Calculations on K2SnHfTe4 in P2/m with SevenNet-l3i5 (machine-learned potential) yield a shear modulus (Hill average) of 11.41 GPa, a Young's modulus (Hill average) of 28.82 GPa, a highest zone-centre vibration of the computed cell of 132.5 cm⁻¹, a Poisson's ratio (Hill average) of 0.263, a longitudinal speed of sound in a polycrystal of 2.606 km/s and a transverse speed of sound in a polycrystal of 1.479 km/s.
Calculations on monoclinic AgCaSe₄SrY in P2/m, no. 10 with SevenNet-l3i5 (machine-learned potential) yield a shear modulus (Hill average) of 21.16 GPa, a Young's modulus (Hill average) of 55.73 GPa, a highest zone-centre vibration of the computed cell of 206.6 cm⁻¹, an energy of mixing from Ca2YAgSe4 and Sr2YAgSe4 in the P2/m structure of -8.250 meV/atom, a Poisson's ratio (Hill average) of 0.317 and a longitudinal speed of sound in a polycrystal of 3.984 km/s.
With PET-OMAD-S (machine-learned potential), we obtain for rhombohedral B₂PSb in R3m, no. 160 a shear modulus (Hill average) of 88.16 GPa, a Young's modulus (Hill average) of 215.3 GPa, an elastic constant C11 of 251.2 GPa, an elastic constant C12 of 71.10 GPa, an elastic constant C13 of 58.65 GPa and an elastic constant C33 of 280.0 GPa.
With PET-OMAD-S (machine-learned potential), we obtain for hexagonal Cu₂Ti in P6/mmm, no. 191 a shear modulus (Hill average) of 52.63 GPa, a Young's modulus (Hill average) of 139.9 GPa, an elastic constant C11 of 253.1 GPa, an elastic constant C12 of 113.2 GPa, an elastic constant C13 of 70.33 GPa and an elastic constant C33 of 225.4 GPa.
Calculations on Rb2NaLiZn2Se4 in C222 with PBEsol yield a shear modulus (Hill average) of 14.53 GPa, a Young's modulus (Hill average) of 36.74 GPa, a Poisson's ratio (Hill average) of 0.264, a longitudinal speed of sound in a polycrystal of 3.238 km/s and a transverse speed of sound in a polycrystal of 1.833 km/s.
Calculations on tetragonal ordered Mg₀.₅Cd₀.₂₅Zn₀.₂₅Te in P4̄m2, no. 115 with PET-OMat-S+D3(BJ) (machine-learned potential) yield a shear modulus (Hill average) of 13.47 GPa, a Young's modulus (Hill average) of 36.28 GPa, an elastic constant C11 of 62.27 GPa, an elastic constant C12 of 21.55 GPa, an elastic constant C13 of 34.10 GPa and an elastic constant C33 of 50.98 GPa.
Calculations on NaLiCdO2 in C2/m with MACE-MPA-0 (machine-learned potential) yield a shear modulus (Hill average) of 25.00 GPa, a Young's modulus (Hill average) of 64.67 GPa, a Poisson's ratio (Hill average) of 0.293, a longitudinal speed of sound in a polycrystal of 4.514 km/s, a transverse speed of sound in a polycrystal of 2.442 km/s and an elastic Debye temperature of 338.2 K.
With PET-OMat-S (machine-learned potential), we obtain for ZrNiAgAl in P-3m1 a shear modulus (Hill average) of 49.22 GPa, a Young's modulus (Hill average) of 130.1 GPa, an elastic constant C11 of 195.1 GPa, an elastic constant C12 of 93.56 GPa, an elastic constant C13 of 81.83 GPa and an elastic constant C33 of 189.9 GPa.
With PET-OMat-S (machine-learned potential), we obtain for RuPtNi2Ge2 in P4mm a shear modulus (Hill average) of 48.89 GPa, a Young's modulus (Hill average) of 135.2 GPa, an elastic constant C11 of 215.4 GPa, an elastic constant C12 of 181.8 GPa, an elastic constant C13 of 159.3 GPa and an elastic constant C33 of 302.1 GPa.
With PET-OMat-S (machine-learned potential), we obtain for rhombohedral AlNaS₂ in R3m, no. 160 a shear modulus (Hill average) of 31.42 GPa, a Young's modulus (Hill average) of 79.57 GPa, an elastic constant C11 of 125.8 GPa, an elastic constant C12 of 39.17 GPa, an elastic constant C13 of 20.12 GPa and an elastic constant C33 of 105.5 GPa.
With MACE-MPA-0 (machine-learned potential), we obtain for tetragonal Co₅MnSb in P4/mmm, no. 123 a shear modulus (Hill average) of 56.21 GPa, a Young's modulus (Hill average) of 147.4 GPa, an elastic constant C11 of 178.2 GPa, an elastic constant C12 of 106.6 GPa, an elastic constant C13 of 104.2 GPa and an elastic constant C33 of 182.3 GPa.
With MACE-MPA-0 (machine-learned potential), we obtain for CoGa2 in P4/mmm a shear modulus (Hill average) of 64.35 GPa, a Young's modulus (Hill average) of 164.8 GPa, a highest zone-centre vibration of the computed cell of 290.0 cm⁻¹, a Poisson's ratio (Hill average) of 0.280, a longitudinal speed of sound in a polycrystal of 5.325 km/s and a transverse speed of sound in a polycrystal of 2.943 km/s.
With PET-OMat-S+D3(BJ) (machine-learned potential), we obtain for CdGa4Sb4Te in R3m a shear modulus (Hill average) of 23.95 GPa, a Young's modulus (Hill average) of 61.39 GPa, an elastic constant C11 of 82.60 GPa, an elastic constant C12 of 28.79 GPa, an elastic constant C13 of 26.53 GPa and an elastic constant C33 of 93.09 GPa.
With MACE-MPA-0 (machine-learned potential), we obtain for trigonal As₃B₄Bi₃Ga₂ in P3m1, no. 156 a shear modulus (Hill average) of 35.52 GPa, a Young's modulus (Hill average) of 93.09 GPa, an elastic constant C11 of 135.0 GPa, an elastic constant C12 of 56.90 GPa, an elastic constant C13 of 48.99 GPa and an elastic constant C33 of 157.0 GPa.
Calculations on Cs2AgCl in P4/mmm with SevenNet-l3i5 (machine-learned potential) yield a shear modulus (Hill average) of 5.93 GPa, a Young's modulus (Hill average) of 14.85 GPa, an elastic constant C11 of 24.92 GPa, an elastic constant C12 of 2.33 GPa, an elastic constant C13 of 2.40 GPa and an elastic constant C33 of 26.15 GPa.
With PET-OMat-S (machine-learned potential), we obtain for rhombohedral AuRhSe₂ in R3̄m, no. 166 a shear modulus (Hill average) of 15.99 GPa, a Young's modulus (Hill average) of 45.00 GPa, an elastic constant C11 of 97.56 GPa, an elastic constant C12 of 49.20 GPa, an elastic constant C13 of 69.56 GPa and an elastic constant C33 of 227.1 GPa.
Calculations on cubic CuMgPdY in F4̄3m, no. 216 with SevenNet-l3i5 (machine-learned potential) yield a shear modulus (Hill average) of 16.06 GPa, a Young's modulus (Hill average) of 45.05 GPa, an elastic constant C11 of 98.87 GPa, an elastic constant C12 of 66.29 GPa, an elastic constant C44 of 15.90 GPa and a Poisson's ratio (Hill average) of 0.403.
With SevenNet-l3i5 (machine-learned potential), we obtain for tetragonal AlCo₂Ga₂Ir in I4mm, no. 107 a shear modulus (Hill average) of 56.59 GPa, a Young's modulus (Hill average) of 155.7 GPa, a highest zone-centre vibration of the computed cell of 332.4 cm⁻¹, an energy of mixing from IrCo2Al3 and IrCo2Ga3 in the P4/mmm structure of -1.943 meV/atom, a Poisson's ratio (Hill average) of 0.376 and a longitudinal speed of sound in a polycrystal of 5.219 km/s.
With PET-OMat-S (machine-learned potential), we obtain for orthorhombic Ag₃CuYZn₂ in Fmm2, no. 42 a shear modulus (Hill average) of 20.74 GPa, a Young's modulus (Hill average) of 57.71 GPa, a highest zone-centre vibration of the computed cell of 213.3 cm⁻¹, an energy of mixing from YCu4Zn2 and YAg4Zn2 in the I4/mmm structure of 15.86 meV/atom, a Poisson's ratio (Hill average) of 0.391 and a longitudinal speed of sound in a polycrystal of 3.773 km/s.
With MACE-MPA-0 (machine-learned potential), we obtain for tetragonal GeMg₂Te₄ in I4̄2m, no. 121 a shear modulus (Hill average) of 9.18 GPa, a Young's modulus (Hill average) of 24.11 GPa, an elastic constant C11 of 32.46 GPa, an elastic constant C12 of 12.03 GPa, an elastic constant C13 of 19.42 GPa and an elastic constant C33 of 27.58 GPa.
With EAM (force field), we obtain for orthorhombic Co₄TaW in Cmmm, no. 65 (remark: doubtful: it relaxed to a cell whose proportions differ from the given one's by over 8%) a shear modulus (Hill average) of 48.81 GPa, a Young's modulus (Hill average) of 134.8 GPa, a Poisson's ratio (Hill average) of 0.381, a longitudinal speed of sound in a polycrystal of 4.440 km/s, a transverse speed of sound in a polycrystal of 1.947 km/s and an elastic Debye temperature of 279.0 K.
Calculations on orthorhombic Au₂BiCs₄Sb in Amm2, no. 38 with PET-OMat-S (machine-learned potential) yield a shear modulus (Hill average) of 3.18 GPa, a Young's modulus (Hill average) of 8.72 GPa, a Poisson's ratio (Hill average) of 0.371, a longitudinal speed of sound in a polycrystal of 1.639 km/s, a transverse speed of sound in a polycrystal of 0.743 km/s and an elastic Debye temperature of 69.98 K.
Calculations on Sr2YAgF8 in I4/mmm with PET-MAD-S 1.6+D3(BJ) (machine-learned potential) yield a shear modulus (Hill average) of 35.53 GPa, a Young's modulus (Hill average) of 92.95 GPa, an elastic constant C11 of 123.2 GPa, an elastic constant C12 of 59.46 GPa, an elastic constant C13 of 52.95 GPa and an elastic constant C33 of 151.0 GPa.
With PET-OMAD-S (machine-learned potential), we obtain for tetragonal Al₂RhRu₃Ti₂ in P4/mmm, no. 123 a shear modulus (Hill average) of 106.8 GPa, a Young's modulus (Hill average) of 272.2 GPa, an elastic constant C11 of 372.2 GPa, an elastic constant C12 of 120.5 GPa, an elastic constant C13 of 114.5 GPa and an elastic constant C33 of 370.0 GPa.